DFT results

According to GFN1-xTB (tight binding), SiGe7 (P-43m) has a bulk modulus B0 of 71 GPa.

At the EAM (force field) level, Al (Fm-3m) shows a bulk modulus B0 of 75 GPa. When it is measured, the bulk modulus is 76 GPa (fcc).